Computed values

## Pd₅Mg (space group P6̄2m), lattice parameters set to Pd₅Zn values
r²SCAN results
Drude ħω_p (rms average over x, y and z): 3.959 eV
ħω_p,ab: 4.092 eV
free-carrier plasma energy in the c direction: 3.677 eV
product of resistivity and electron mean free path, averaged over directions: 12.29 10⁻¹⁶ Ω m²
product of resistivity and electron mean free path in the ab plane: 11.58 10⁻¹⁶ Ω m²
ρλ along the c-axis: 13.99 10⁻¹⁶ Ω m²

## BeZn₃S₄ (space group P4̄3m)
HSE06 results
theoretical bandgap energy: 4.04 eV

## MnFeSe₂ (space group P4̄m2), lattice parameters set to MnFeS₂ values
N12-SX results
remark: doubtful
largest atomic spin magnetic moment: 3.674 μ_B

## Sc3AlN4 (space group R-3m)
r2SCANh results
theoretical bandgap energy: 1.21 eV